DFT results

| Compound | Space group | Case | Functional | Spin magnetic moment in the 0 charge state [Bohr magnetons] | Spin magnetic moment in the -1 charge state [Bohr magnetons] |
|---|---|---|---|---|---|
| HfO2 | No. 29 | Y_Hf | HSE06 | 1 | 0 |